We ran PBE0@PBE on Ga₃In₂AlN₆ (#8) and found that its calculated band gap Eg is 2.70 eV.

As measured, SiO2 (quartz, P3121) has a mean surface energy of 0.78 J/m² (powder). When the (0001) face of alpha-quartz silica (#154) (10.9 Å film) is calculated with DFT-PBEsol, the surface energy σ is 2.40 J/m^2.

When the S_{Se} defect (6-fold site) in GeSb₂Se₂Te₂ (#160) (1 in 8) is calculated with r2SCAN+rVV10 (remark: doubtful), the lattice parameter c is 40.47 Å.

When Ti₃HfO₈ (#10) is calculated with DFT-HSE06, the calculated largest spacing between adjacent energy levels near the Fermi level is 3.584 eV and the calculated HOMO-LUMO energy gap ΔEHL is 3.584 eV.